DFT results

| compound | symmetry | case | functional | volume per atom [Å^3/atom] |
|---|---|---|---|---|
| InGaSb2 | F-43m | - | DFT (LDA) | 30.8 |
| Ge₅S₄Se | I4/mmm | - | DFT (LDA) | 19.1 |
| CuCaP | P-62m | - | DFT (r2SCAN) | 17.5 |
| WTaO4 | I-4m2 | at 12 GPa | PET-OMAD-S (machine-learned potential) | 10.6 |